First-principles data

- tetragonal strontium titanium oxide, vacant titanium site, M$_{tot}$ = 1 μ_B at q = -3, M$_{tot}$ = 0 μ_B at q = -4: r²SCAN (remark: one charge is never the lowest (negative U); one charge would lose its carrier to a band; depends on the cell's size; may include a distortion of the host itself) ΔQ (-3/-4) 2.97 amu^½ Å, ΔR$_{max}$ between charge states -3 and -4 0.24 angstrom
- O vacancy near the interface of amorphous HfO$_{2}$ on one-layer WS$_{2}$, 3-coordinated site (all Hf) in amorphous HfO$_{2}$, 6.1 Å away from interface 1: HSE06+D3(BJ) (remark: one site in one model; one charge is only metastable; this method missed its lab check) ΔQ (+1/0) 5.7 amu^½ Å
- β-gallia (C2/m), palladium incorporated on the gallium sublattice, 6-fold O-coordinated Ga site, mean distance 2.00 Å, total magnetic moment 0 μB for q = +1 and 1 μB for q = 0: DD-r²SCAN ΔQ (+1/0) 1.97 amu^½ Å, ΔR$_{max}$ between charge states +1 and 0 0.23 angstrom
- cubic boron monoarsenide (F$\bar{4}$3m), nickel incorporated on the boron sublattice, M$_{tot}$ = 3 μ_B at q = 0, M$_{tot}$ = 2 μ_B at q = -1: HISS ΔQ (0/-1) 1.89 amu^½ Å, ΔR$_{max}$ between charge states 0 and -1 0.13 angstrom
- 4H-carborundum (P6$_{3}$mc), hydrogen interstitial complexed with chlorine incorporated on the carbon sublattice, at the k site of C, total magnetic moment 0 μ_B for q = +2 and 1 μ_B for q = +1: r²SCAN (remark: depends on the cell's size) ΔQ (+2/+1) 1.54 amu^½ Å, ΔR$_{max}$ between charge states +2 and +1 0.26 angstrom
- rutile GeO2 (P42/mnm), Hg on Ge's site, net spin 1 μB at charge +1 and 2 μB at charge 0: r²SCAN (remark: one charge would lose its carrier to a band) ΔQ (+1/0) 1.01 amu^½ Å, ΔR$_{max}$ between charge states +1 and 0 0.08 angstrom
- ZB gallium(III) arsenide, fluorine incorporated on the arsenic sublattice, M$_{tot}$ = 1 μ_B at q = +1, M$_{tot}$ = 0 μ_B at q = 0: r²SCAN (remark: one charge is never the lowest (negative U); it has rearranged away from the named sites) ΔQ (+1/0) 10.11 amu^½ Å, ΔR$_{max}$ between charge states +1 and 0 0.86 angstrom
- diamond-cubic germanium (Fd$\bar{3}$m), arsenic–vacancy pair (E center), M$_{tot}$ = 1 μ_B at q = 0, M$_{tot}$ = 0 μ_B at q = -1: DD-r²SCAN (remark: the spin is unsure; depends on the cell's size) ΔQ (0/-1) 2.34 amu^½ Å, ΔR$_{max}$ between charge states 0 and -1 0.20 angstrom
- B1 magnesia, carbon incorporated on the oxygen sublattice, M$_{tot}$ = 3 μ_B at q = +1, M$_{tot}$ = 2 μ_B at q = 0: r²SCAN ΔQ (+1/0) 1.35 amu^½ Å, ΔR$_{max}$ between charge states +1 and 0 0.08 angstrom
- zinc-blende InP (F-43m), Os on In's site, net spin 0 μB at charge +1 and 1 μB at charge 0: r²SCAN ΔQ (+1/0) 2.23 amu^½ Å, ΔR$_{max}$ between charge states +1 and 0 0.10 angstrom
- O vacancy near the interface of HfO2/SiO2 on Si(001) (model 2), depth 4.6 Å into a-HfO$_{2}$ from the second SiO$_{2}$–HfO$_{2}$ interface (interface 3), bonded to 3 Hf: HSE (remark: one site in one model; one charge is only metastable; the glass itself may hold the carrier; not converged with the cell's size; a lower structure may be missing; this method missed its lab check; includes rebonding) ΔQ (+2/+1) 20.5 amu^½ Å
- 2H-aluminium nitride, hydrogen interstitial complexed with scandium incorporated on the aluminum sublattice, total magnetic moment 0 μB for q = +1 and 1 μB for q = 0, metastable configuration at q = +1: DD-r²SCAN (remark: one charge is never the lowest (negative U)) ΔQ (+1/0) 2.42 amu^½ Å, ΔR$_{max}$ between charge states +1 and 0 1.01 angstrom
- substitutional carbon defect (C_Si) near the SiO$_{2}$-on-SiC interface (4H polytype, (1$\bar{1}$00) plane), depth 0.3 Å on the 4H-SiC side of interface 2, 3C+1O coordination: HSE (remark: one site in one model; one charge is only metastable; this method missed its lab check; includes rebonding) ΔQ (0/-2) 7.8 amu^½ Å
- H_i near a-SiO$_{2}$ on β-Ga$_{2}$O$_{3}$(010), 5.3 Å into the β-Ga2O3 from interface 2, bonded to 1 O at charge +1, bonded to 1 O at charge -1: HSE (remark: one site in one model; the H stays a proton, with its electrons on the stack's own atoms; this method missed its lab check; includes rebonding) ΔQ (+1/-1) 11.1 amu^½ Å
- monoclinic zirconium oxide, nickel incorporated on the zirconium sublattice, total magnetic moment 2 μB for q = +2 and 1 μB for q = +1, metastable configuration at q = +1: DD-r²SCAN (remark: the same atoms are lower as another defect) ΔQ (+2/+1) 2.47 amu^½ Å, ΔR$_{max}$ between charge states +2 and +1 0.13 angstrom
- BN (F-43m), vanadium (V, which isn't a vacancy) on B's site, net spin 2 μB at charge 0 and 3 μB at charge -1: DD-r²SCAN ΔQ (0/-1) 0.85 amu^½ Å, ΔR$_{max}$ between charge states 0 and -1 0.11 angstrom
- monoclinic hafnium dioxide, oxygen–hafnium divacancy, 3-fold Hf-coordinated O site, mean distance 2.08 Å, total magnetic moment 0 μB for q = -2 and 1 μB for q = -3, metastable configuration for q = -3: DD-r²SCAN ΔQ (-2/-3) 3.91 amu^½ Å, ΔR$_{max}$ between charge states -2 and -3 0.36 angstrom
- c-indium sesquioxide, osmium incorporated on the indium sublattice, 6-fold O-coordinated In site, mean distance 2.18 Å, total magnetic moment 2 μB for q = +3 and 3 μB for q = +2, metastable configuration for q = +3: r²SCAN (remark: one charge would lose its carrier to a band) ΔQ (+3/+2) 1.59 amu^½ Å, ΔR$_{max}$ between charge states +3 and +2 0.11 angstrom
- zinc-blende gallium(III) phosphide, cobalt incorporated on the gallium sublattice, M$_{tot}$ = 2 μ_B at q = 0, M$_{tot}$ = 3 μ_B at q = -1: r²SCAN (remark: depends on the cell's size) ΔQ (0/-1) 1.02 amu^½ Å, ΔR$_{max}$ between charge states 0 and -1 0.04 angstrom
- ordered Hf$_{0.5}$Zr$_{0.5}$O$_{2}$ (Pc), silver incorporated on the hafnium sublattice, M$_{tot}$ = 1 μ_B at q = 0, M$_{tot}$ = 0 μ_B at q = -1: HSE ΔQ (0/-1) 2.40 amu^½ Å, ΔR$_{max}$ between charge states 0 and -1 0.23 angstrom
- wurtzite gallium(III) nitride (P6$_{3}$mc), zinc incorporated on the gallium sublattice complexed with beryllium incorporated on the gallium sublattice, M$_{tot}$ = 0 μ_B at q = 0, M$_{tot}$ = 1 μ_B at q = -1: r²SCAN (remark: one charge is never the lowest (negative U); one charge would lose its carrier to a band) ΔQ (0/-1) 5.49 amu^½ Å, ΔR$_{max}$ between charge states 0 and -1 0.67 angstrom
- near-interfacial O_i defect in an a-HfO$_{2}$/a-InGa$_{3}$Zn$_{2}$O$_{8}$ stack, a-HfO$_{2}$ side, 3.4 Å from interface 2, nearest neighbors 2 Hf and 1 O (q = +2), 3 Hf (q = -2): HSE (remark: one site in one model; the glass itself may hold the carrier; includes a wider rearrangement of the stack; not converged with the cell's size; this method missed its lab check; includes rebonding) ΔQ (+2/+1) 12.5 amu^½ Å
- zinc-blende Si$_{0.5}$Ge$_{0.5}$, copper incorporated on the silicon sublattice, ordered compound, not a random alloy, M$_{tot}$(q = -1) = 0 μB, M$_{tot}$(q = -2) = 1 μB: r²SCAN (remark: the spin is unsure) ΔQ (-1/-2) 1.48 amu^½ Å, ΔR$_{max}$ between charge states -1 and -2 0.06 angstrom
- elemental silicon-I, substitutional arsenic complexed with substitutional arsenic, M$_{tot}$ = 0 μ_B at q = +2, M$_{tot}$ = 1 μ_B at q = +1: HSE (remark: the pair isn't bound at some charges) ΔQ (+2/+1) 1.82 amu^½ Å, ΔR$_{max}$ between charge states +2 and +1 0.11 angstrom
- interstitial H near the interface of nitrided SiO2 on Si0.75Ge0.25(110) strained to Si, 5.1 Å into the amorphous SiO2 from interface 2, bonded to 1 O at charge +1, bonded to 1 Si at charge -1: HSE (remark: one site in one model; one charge is only metastable; its depth differs with its charge; this method missed its lab check; includes rebonding) ΔQ (0/-1) 6.7 amu^½ Å
- bromellite (beryllia), vacant beryllium site, M$_{tot}$ = 3 μ_B at q = +1, M$_{tot}$ = 2 μ_B at q = 0: HISS ΔQ (+1/0) 1.03 amu^½ Å, ΔR$_{max}$ between charge states +1 and 0 0.16 angstrom
- rutile (titania), technetium incorporated on the titanium sublattice, M$_{tot}$ = 0 μ_B at q = +3, M$_{tot}$ = 1 μ_B at q = +2: HISS (remark: depends on the cell's size) ΔQ (+3/+2) 1.48 amu^½ Å, ΔR$_{max}$ between charge states +3 and +2 0.10 angstrom
- Si2N2O (Cmc21), Bi on Si's site, net spin 1 μB at charge 0 and 0 μB at charge -1: HISS ΔQ (0/-1) 4.61 amu^½ Å, ΔR$_{max}$ between charge states 0 and -1 0.47 angstrom
- InGaZnO$_{4}$ (indium gallium zinc oxide) (P2/m), vacant indium site complexed with a gallium-on-zinc antisite, cation-ordered structure, In site coordinated by 6 O, average distance 2.19 Å, total magnetic moment 2 μB for q = +2 and 1 μB for q = +1: HSE (remark: the same atoms are lower as another defect) ΔQ (+2/+1) 2.91 amu^½ Å, ΔR$_{max}$ between charge states +2 and +1 0.19 angstrom
- near-interfacial H_i defect in an a-Al$_{2}$O$_{3}$/a-SiO$_{2}$ stack, 3.0 Å inside a-Al$_{2}$O$_{3}$ from interface 1, coordinated by 1 O (q = +1) or 2 Al (q = -1): HSE (remark: one site in one model; its depth differs with its charge; this method missed its lab check; includes rebonding) ΔQ (+1/-1) 13.7 amu^½ Å
- Ga replacing Hf near the interface of an amorphous HfO$_{2}$ layer on amorphous In$_{3}$GaZn$_{2}$O$_{8}$, 6-coordinated site (all O) in amorphous HfO$_{2}$, 5.8 Å away from interface 1: HSE (remark: one site in one model; involves a charge at which the stack's own anions bond to each other; this method missed its lab check; includes rebonding) ΔQ (+1/-1) 12.2 amu^½ Å
- α-quartz silicon dioxide, hydrogen interstitial complexed with sulfur incorporated on the oxygen sublattice, total magnetic moment 1 μB for q = 0 and 0 μB for q = -1, metastable configuration at q = 0: DD-r²SCAN (remark: one charge is never the lowest (negative U)) ΔQ (0/-1) 6.28 amu^½ Å, ΔR$_{max}$ between charge states 0 and -1 0.61 angstrom